Computed values

[DFT-LDA] rock-salt indium(III) arsenide (space group Fm-3m), bismuth-on-indium substitution, 1 of 16 replaced: electronic DOS in a window of about ±0.4 eV centered on the Fermi energy = 0.529 states/eV per atom
[r²SCAN] Au2AgAlTe4 (space group I-42m), bismuth-on-gold substitution, 1 of 8 replaced: electronic DOS in a window of about ±0.4 eV centered on the Fermi energy = 0.486 states/eV per atom
[r²SCAN] Mg5Rh6Cu (space group C2/m), Pd substituting for Rh (next to 2 Cu, 6 Mg and 6 Rh), 1 in 12: electronic DOS in a window of about ±0.4 eV centered on the Fermi energy = 0.736 states/eV per atom
[GGA-PBEsol] TaW3Mo4 (space group Pmmm), neutral Mo vacancy (next to 8 W), 32-atom cell: electronic DOS in a window of about ±0.4 eV centered on the Fermi energy = 0.522 states/eV per atom
[vdW-DF-cx] Sc3Cu2Zn (space group P4/mmm), tin-on-zinc substitution, 1 of 4 replaced: electronic DOS in a window of about ±0.4 eV centered on the Fermi energy = 0.813 states/eV per atom
[HSE] post-perovskite calcium iridate, indium-on-iridium substitution, 1 of 6 replaced: electronic DOS in a window of about ±0.4 eV centered on the Fermi energy = 0.230 states/eV per atom
[r2SCAN+SOC] SnGeSi4 (space group P3m1), neutral germanium monovacancy (next to 1 Ge and 3 Si), 36-atom simulation cell: electronic DOS in a window of about ±0.4 eV centered on the Fermi energy = 0.157 states/eV per atom
[r²SCAN] CaLa2In (space group P4/mmm), neutral calcium monovacancy, 32-atom simulation cell: electronic DOS in a window of about ±0.4 eV centered on the Fermi energy = 1.002 states/eV per atom
[GGA-PBEsol] Ru5PdGa5Pb (space group P1), well-separated dopants: electronic DOS in a window of about ±0.4 eV centered on the Fermi energy = 0.542 states/eV per atom
[GGA-PBEsol] Au6AgSn8 (space group R-3), indium-on-tin substitution (6-fold site), 1 of 16 replaced: electronic DOS in a window of about ±0.4 eV centered on the Fermi energy = 0.394 states/eV per atom
[r²SCAN] Ti5Ru4Al (space group P4/mmm), neutral hydrogen interstitial, 40-atom simulation cell: electronic DOS in a window of about ±0.4 eV centered on the Fermi energy = 0.469 states/eV per atom
[HISS] Ni4AgIn (space group F-43m), cobalt-on-nickel substitution, 1 of 16 replaced: electronic DOS in a window of about ±0.4 eV centered on the Fermi energy = 0.274 states/eV per atom, spin polarization near the Fermi level = -18.09 %, M_tot per cell = 13.31 Bohr magnetons, highest spin moment of any atom = 1.805 Bohr magnetons
[HSE12s] La4AlSbSe2 (space group P2/m): electronic DOS in a window of about ±0.4 eV centered on the Fermi energy = 0.389 states/eV per atom
[r2SCAN+rVV10] AgCu3Al12 (space group Fmmm), palladium-on-copper substitution (next to 4 Ag and 8 Al), 1 of 6 replaced: electronic DOS in a window of about ±0.4 eV centered on the Fermi energy = 0.283 states/eV per atom
[OFR2] Sc3PdGa2 (space group P4/mmm): electronic DOS in a window of about ±0.4 eV centered on the Fermi energy = 0.545 states/eV per atom
[r2SCAN+rVV10] Sc4AsS3 (space group I4/mmm), neutral S vacancy (site 1 of 2), 32-atom cell: electronic DOS in a window of about ±0.4 eV centered on the Fermi energy = 0.488 states/eV per atom
[r²SCAN] Ga4N2PSb (space group Pmm2), neutral gallium-on-phosphorus antisite, 32-atom simulation cell: electronic DOS in a window of about ±0.4 eV centered on the Fermi energy = 0.132 states/eV per atom
[r²SCAN] hexagonal palladium silicide: electronic DOS in a window of about ±0.4 eV centered on the Fermi energy = 0.211 states/eV per atom, Hill-averaged Young's modulus = 157.3 GPa, elastic stiffness c11 = 261.4 GPa, elastic stiffness c12 = 177.9 GPa, elastic stiffness c13 = 166.5 GPa, elastic stiffness c33 = 210.1 GPa
[GGA-PBEsol] TaIrNi4 (space group F-43m): electronic DOS in a window of about ±0.4 eV centered on the Fermi energy = 1.091 states/eV per atom, highest Γ-point phonon frequency of the simulation cell = 442.7 cm-1
[HSE] CaAg6Ga4 (space group P-6m2), Ge substituting for Ga (9-fold site), 1 in 12: electronic DOS in a window of about ±0.4 eV centered on the Fermi energy = 0.310 states/eV per atom
[vdW-DF2] Sc3AsTe3 (space group P2_1/m): electronic DOS in a window of about ±0.4 eV centered on the Fermi energy = 0.219 states/eV per atom
[GFN1-xTB (tight binding)] Ge5Si5C2 (space group P1), gallium-on-silicon substitution (site 5 of 5), 1 of 10 replaced: electronic DOS in a window of about ±0.4 eV centered on the Fermi energy = 0.186 states/eV per atom
[r²SCAN] Hf4ZnSnN2 (space group P-6m2), sulfur-on-nitrogen substitution, 1 of 8 replaced: electronic DOS in a window of about ±0.4 eV centered on the Fermi energy = 0.357 states/eV per atom
[r2SCAN+rVV10] Co3Pt2Cu3 (space group Pmmm), silver-on-copper substitution (next to 6 Co, 2 Cu and 4 Pt), 1 of 12 replaced: electronic DOS in a window of about ±0.4 eV centered on the Fermi energy = 0.503 states/eV per atom, spin polarization near the Fermi level = -52.77 %, M_tot per cell = 27.03 Bohr magnetons, highest spin moment of any atom = 2.135 Bohr magnetons
[WC] Ag4Ni5 (space group C2/m): electronic DOS in a window of about ±0.4 eV centered on the Fermi energy = 1.171 states/eV per atom, spin polarization near the Fermi level = -52.72 %, highest spin moment of any atom = 0.573 Bohr magnetons
[HSE] Co7Ag5Cu2 (space group P3m1): electronic DOS in a window of about ±0.4 eV centered on the Fermi energy = 0.249 states/eV per atom, spin polarization near the Fermi level = -9.47 %, highest spin moment of any atom = 2.303 Bohr magnetons
[DFT-LDA] In6Se7S (space group R3m), far pair: electronic DOS in a window of about ±0.4 eV centered on the Fermi energy = 0.182 states/eV per atom
[rev-vdW-DF2] Sr2NiPt5Ga8 (space group Imma), well-separated dopants: electronic DOS in a window of about ±0.4 eV centered on the Fermi energy = 0.441 states/eV per atom
[r²SCAN] Mg5HfAu6 (space group C2/m): electronic DOS in a window of about ±0.4 eV centered on the Fermi energy = 0.347 states/eV per atom
[optPBE-vdW] SrMg2Rh (space group R3m), calcium-on-magnesium substitution (site 1 of 2), 1 of 16 replaced: electronic DOS in a window of about ±0.4 eV centered on the Fermi energy = 0.513 states/eV per atom
[GGA-PBEsol] CoAgCu (space group C2/m), neutral cobalt monovacancy, 36-atom simulation cell: electronic DOS in a window of about ±0.4 eV centered on the Fermi energy = 0.788 states/eV per atom, spin polarization near the Fermi level = -54.60 %, M_tot per cell = 17.36 Bohr magnetons, highest spin moment of any atom = 1.687 Bohr magnetons
[BEEF-vdW] A15 V3Sb: electronic DOS in a window of about ±0.4 eV centered on the Fermi energy = 0.878 states/eV per atom